Formula, Space group, System, measured, Method, Formation energy [eV per atom]
RuC2O2I2, C2/c, -, -, r2SCAN+rVV10, -0.65
Bi2O3, P63mc, -, Bi2O3 (P21/c): formation enthalpy = -1.2 eV/atom (298 K), DFT (r2SCAN), -1.23
orthorhombic SnThSe₃, "Cmcm, no. 63", -, -, r2SCAN+rVV10, -1.33
tetragonal MoGeSb, "P4/nmm, no. 129", -, -, DFT (PBEsol), -0.04
Ba3Pd2, R-3, -, -, DFT (r2SCAN), -0.50
LiCa2YMg2S6, C2/m, -, -, r2SCAN+rVV10, -2.08
monoclinic Ti₆YLa₅Sb₆O₃₆, "C2, no. 5", -, -, hybrid DFT (HSE06), -2.70
trigonal Ba₂RbPCl₂, "P-3m1, no. 164", -, -, r2SCAN+rVV10, -2.09
monoclinic AcLaN₂, "Cm, no. 8", spin polarisation off, -, r2SCAN+rVV10, -1.47
GaSbO4, P21/c, -, -, r2SCAN+rVV10, -1.87
SnGe3As4, P-6m2, -, -, r2SCAN+rVV10, -0.02
orthorhombic SrGe, "P2₁2₁2₁, no. 19", -, -, DFT (r2SCAN), -0.66